Simulation summary

When MoS2 in P63/mmc (2H polytype, in tension along [2-1-10], other stresses relaxed) is calculated with r2SCAN+rVV10, the transverse strain along [0001] at 1% tensile strain is -0.1 %, the transverse strain along [0001] at 2.5% tensile strain is -0.4 %, the transverse strain along [0001] at 5% tensile strain is -0.8 %, the transverse strain along [0001] at 7.5% tensile strain is -1.3 %, the transverse strain along [0001] at 10% tensile strain is -1.7 % and the transverse strain along [0001] at 12.5% tensile strain is -2.1 %.
We ran DFT (r2SCAN) on W in Im3̄m (in tension along [110], other stresses relaxed) and found that its transverse strain along [001] at 15% tensile strain is -2.9 %, its transverse strain along [001] at 17.5% tensile strain is -3.4 % and its transverse strain along [001] at 20% tensile strain is -3.8 %.